DFT results

1. Mg2Sr2Ba2P3Cl3 [Cm]: PBE (remark: doubtful: it includes the strain energy of another functional's geometry) mixing energy relative to Ba4Mg2P3Cl3 and Sr4Mg2P3Cl3 in the C2/m structure 2.778 meV atom⁻¹